Calculated properties

LDA gives TaNbO$_{5}$ (Pmc2$_{1}$, No. 26) (remark: doubtful: it includes the strain energy of another functional's geometry) an E$_{f}$ of -3.0 eV/atom.
PW91 predicts that Si$_{3}$GeO$_{8}$ (C2/m, No. 12) (remark: doubtful: it includes the strain energy of another functional's geometry) has an E$_{f}$ of -2.4 eV/atom.
WC predicts that CaZrS$_{3}$ (R32, No. 155) has an E$_{f}$ of -1.8 eV/atom.
PBE gives Hf$_{3}$Ge$_{2}$ (P4/mbm, No. 127) (remark: doubtful: it includes the strain energy of another functional's geometry) an E$_{f}$ of -0.7 eV/atom.
PET-OMat-S (machine-learned potential) predicts that Rh$_{2}$Co$_{2}$NiPtAl$_{6}$ (Imm2, No. 44) has an E$_{f}$ of -0.8 eV/atom.
PBE gives Pt3Si2 (Cmcm) an E$_{f}$ of -0.6 eV/atom.
PBEsol gives Zr$_{2}$TiN$_{3}$ (P$\bar{3}$m1, No. 164) an E$_{f}$ of -1.9 eV/atom.
SCAN predicts that Ga4Al2P3SbAs2 (Cm) (remark: doubtful: it includes the strain energy of another functional's geometry) has an E$_{f}$ of -0.4 eV/atom.
SCAN gives Zr$_{3}$SnSi$_{4}$S$_{2}$O$_{14}$ (Pm, No. 6) (remark: doubtful: it includes the strain energy of another functional's geometry) an E$_{f}$ of -2.8 eV/atom.
PBE gives Cd2Zn4S3Te3 (Cm) an E$_{f}$ of -0.5 eV/atom.
PBE+D4 predicts that Al$_{5}$InSb$_{6}$ (P31m, No. 157) (remark: doubtful: it includes the strain energy of another functional's geometry) has an E$_{f}$ of -0.1 eV/atom.
WC predicts that Pb$_{6}$TeS$_{2}$Se$_{3}$ (Cm, No. 8) (remark: doubtful: it includes the strain energy of another functional's geometry) has an E$_{f}$ of -0.4 eV/atom.
PBEsol+D3(BJ) gives CdSnP$_{2}$ (R3m, No. 160) (remark: doubtful: it includes the strain energy of another functional's geometry) an E$_{f}$ of 0.1 eV/atom. In experiments on CdSnP2 (I-42d), the formation enthalpy is -89.8 kJ/mol.
PBE+D3(BJ) predicts that MoAsF (R3m, No. 160) has an E$_{f}$ of -0.8 eV/atom.
r2SCAN predicts that ZnSiO$_{3}$ (C2/m, No. 12) (remark: doubtful: it includes the strain energy of another functional's geometry) has an E$_{f}$ of -2.3 eV/atom. Experiment gives ZnSiO3 (phase not stated) a formation enthalpy of -1262 kJ/mol.
r2SCAN+D4 predicts that AlCu (P$\bar{6}$m2, No. 187) (remark: doubtful: it includes the strain energy of another functional's geometry) has an E$_{f}$ of -0.1 eV/atom. In experiments on AlCu (C2/m), the formation enthalpy is -9.5 kcal/mol (298 K).
PBE gives Ca$_{3}$Ag (Pm$\bar{3}$m, No. 221) an E$_{f}$ of 0.0 eV/atom.
SevenNet-0+D3(BJ) (machine-learned potential) gives Sb4S3Se3 (Pmn21) an E$_{f}$ of -0.3 eV/atom.
LDA gives 1T-NbSe2 (P-3m1) (remark: doubtful: it includes the strain energy of another functional's geometry) an E$_{f}$ of -0.9 eV/atom.
PBE gives MgZn$_{3}$O$_{4}$ (Amm2, No. 38) (remark: doubtful: it includes the strain energy of another functional's geometry) an E$_{f}$ of -1.7 eV/atom.
r2SCAN+D3(BJ) gives a 2D slab of NbMoS$_{4}$ (Cm, No. 8) (1-layer-thick film) an E$_{f}$ of -1.1 eV/atom.
r2SCAN gives TiW (Cmmm) an E$_{f}$ of 0.0 eV/atom.
BLYP gives a 2D slab of HfSnN$_{2}$Cl$_{2}$ an E$_{f}$ of -0.9 eV/atom.
PBEsol gives RuRhAl$_{2}$ (P4/mmm, No. 123) an E$_{f}$ of -0.9 eV/atom.